Calculated properties

We ran PET-OMat-S (machine-learned potential) on ZrHf2Mg3N6 (C2/m, no. 12) and found that its VRH shear modulus G is 125.1 GPa, its VRH-averaged elastic modulus E is 303.5 GPa, its energy relative to the composition-weighted average of MgHfN2 and MgZrN2 in their R-3m forms is 0.615 meV atom⁻¹, its Hill-averaged Poisson ratio is 0.213, its aggregate compressional wave velocity V_P is 6.848 km/s and its isotropic aggregate V_S is 4.133 km/s.

We ran MACE-MPA-0 (machine-learned potential) on Rb4GeO4 (P-1, no. 2) and found that its VRH shear modulus G is 8.97 GPa, its VRH-averaged elastic modulus E is 24.55 GPa, its highest Γ-point phonon frequency of the simulation cell is 651.7 cm⁻¹, its Hill-averaged Poisson ratio is 0.368, its aggregate compressional wave velocity V_P is 3.284 km/s and its isotropic aggregate V_S is 1.501 km/s.

When K5AuCl4 (C2/m) is calculated with PET-OMat-S+D3(BJ) (machine-learned potential), the VRH shear modulus G is 8.71 GPa, the VRH-averaged elastic modulus E is 22.31 GPa, the Hill-averaged Poisson ratio is 0.281, the aggregate compressional wave velocity V_P is 3.203 km/s, the isotropic aggregate V_S is 1.768 km/s and the elastic-constant Debye temperature T_D is 185.1 K.

When Ca2Cu3 (P-3m1) is calculated with PET-MAD-S 1.6 (machine-learned potential), the VRH shear modulus G is 19.42 GPa, the VRH-averaged elastic modulus E is 49.88 GPa, the stiffness matrix element C11 is 94.64 GPa, the stiffness matrix element C12 is 42.41 GPa, the stiffness matrix element C13 is 11.06 GPa and the stiffness matrix element C33 is 54.19 GPa.

We ran GFN1-xTB (tight binding) on Bi3Te2Se2 (C2/m, no. 12) (remark: doubtful: it relaxed to a cell whose proportions differ from the given one's by over 8%) and found that its VRH shear modulus G is 8.93 GPa, its VRH-averaged elastic modulus E is 25.48 GPa and its Hill-averaged Poisson ratio is 0.426.

When Rh3In3Ga (R-3m) is calculated with MACE-MPA-0 (machine-learned potential), the VRH shear modulus G is 42.82 GPa, the VRH-averaged elastic modulus E is 114.4 GPa, the stiffness matrix element C11 is 188.2 GPa, the stiffness matrix element C12 is 89.88 GPa, the stiffness matrix element C13 is 74.31 GPa and the stiffness matrix element C33 is 192.4 GPa.

When Pb3STe2 (C2/m, no. 12) is calculated with DFT (PBEsol), the VRH shear modulus G is 28.10 GPa, the VRH-averaged elastic modulus E is 70.81 GPa, the Hill-averaged Poisson ratio is 0.260, the aggregate compressional wave velocity V_P is 3.247 km/s, the isotropic aggregate V_S is 1.850 km/s and the elastic-constant Debye temperature T_D is 195.6 K.

We ran rVV10 on ordered Al0.75Ga0.25GeSe (Pm, no. 6) and found that its VRH shear modulus G is 20.43 GPa, its VRH-averaged elastic modulus E is 51.61 GPa, its highest Γ-point phonon frequency of the simulation cell is 380.4 cm⁻¹, its energy relative to the composition-weighted average of GaGeSe and AlGeSe in their R-3m forms is -2.114 meV atom⁻¹ and its Hill-averaged Poisson ratio is 0.263.

We ran r2SCAN meta-GGA on K2RbAuBr2 (Imm2) and found that its VRH shear modulus G is 7.25 GPa, its VRH-averaged elastic modulus E is 18.58 GPa, its energy relative to the composition-weighted average of Rb3AuBr2 and K3AuBr2 in their Immm forms is 3.810 meV atom⁻¹, its Hill-averaged Poisson ratio is 0.282, its aggregate compressional wave velocity V_P is 2.518 km/s and its isotropic aggregate V_S is 1.388 km/s.

When LaAg5F8 (I-4m2) is calculated with PET-MAD-S 1.6 (machine-learned potential), the VRH shear modulus G is 7.66 GPa, the VRH-averaged elastic modulus E is 22.17 GPa, the stiffness matrix element C11 is 79.40 GPa, the stiffness matrix element C12 is 54.12 GPa, the stiffness matrix element C13 is 64.89 GPa and the stiffness matrix element C33 is 118.2 GPa.

We ran PET-OMAD-S+D3(BJ) (machine-learned potential) on KRbCdCl2Br2 (Cmcm) and found that its VRH shear modulus G is 7.43 GPa, its VRH-averaged elastic modulus E is 20.19 GPa, its highest Γ-point phonon frequency of the simulation cell is 292.8 cm⁻¹, its energy relative to the composition-weighted average of Rb2CdCl2Br2 and K2CdCl2Br2 in their I4/mmm forms is 1.152 meV atom⁻¹, its Hill-averaged Poisson ratio is 0.359 and its aggregate compressional wave velocity V_P is 3.036 km/s.

We ran SevenNet-0 (machine-learned potential) on Zn3Au5PdMg3 (Imm2, no. 44) (remark: doubtful: it relaxed to a cell whose proportions differ from the given one's by over 8%) and found that its VRH shear modulus G is 6.71 GPa, its VRH-averaged elastic modulus E is 19.68 GPa, its highest Γ-point phonon frequency of the simulation cell is 227.8 cm⁻¹, its Hill-averaged Poisson ratio is 0.466, its aggregate compressional wave velocity V_P is 3.057 km/s and its isotropic aggregate V_S is 0.773 km/s.

We ran MACE-MPA-0+D3(BJ) (machine-learned potential) on LaHO2 (P21/m) and found that its VRH shear modulus G is 36.13 GPa, its VRH-averaged elastic modulus E is 95.23 GPa, its Hill-averaged Poisson ratio is 0.318, its aggregate compressional wave velocity V_P is 5.041 km/s, its isotropic aggregate V_S is 2.605 km/s and its elastic-constant Debye temperature T_D is 365.5 K.

We ran PET-OMat-S (machine-learned potential) on Cs3Au2Br (P4/mmm) and found that its VRH shear modulus G is 6.72 GPa, its VRH-averaged elastic modulus E is 16.69 GPa, its stiffness matrix element C11 is 21.93 GPa, its stiffness matrix element C12 is 5.28 GPa, its stiffness matrix element C13 is 4.77 GPa and its stiffness matrix element C33 is 23.29 GPa.

When Y5SiTe5 (C2/m, no. 12) is calculated with MACE-MPA-0 (machine-learned potential), the VRH shear modulus G is 31.88 GPa, the VRH-averaged elastic modulus E is 78.11 GPa, the highest Γ-point phonon frequency of the simulation cell is 270.5 cm⁻¹, the Hill-averaged Poisson ratio is 0.225, the aggregate compressional wave velocity V_P is 4.099 km/s and the isotropic aggregate V_S is 2.441 km/s.

We ran MEAM (force field) on Ni13Ti3 (P-6m2, no. 187) and found that its VRH shear modulus G is 76.26 GPa, its VRH-averaged elastic modulus E is 197.5 GPa, its stiffness matrix element C11 is 258.6 GPa, its stiffness matrix element C12 is 111.8 GPa, its stiffness matrix element C13 is 105.1 GPa and its stiffness matrix element C33 is 285.7 GPa.